Calculated properties

When hexagonal AlBN$_{2}$ in P$\bar{6}$m2 (P = 2 GPa) is calculated with DFT (LDA), the volume per atom is 11 Å³ per atom. When Ca3Sn2O7 in Cmcm is calculated with DFT-PBEsol, the volume per atom is 13 Å³ per atom. When rhombohedral Ti$_{4}$WC$_{5}$ (titanium tungsten carbide) in R$\bar{3}$m is calculated with PET-OMat-S (machine-learned potential), the volume per atom is 10 Å³ per atom. When cubic SnZrSrBaO$_{6}$ in F$\bar{4}$3m ((001) biaxial strain, ε = +0.8%) is calculated with DFT-PBEsol, the volume per atom is 14 Å³ per atom.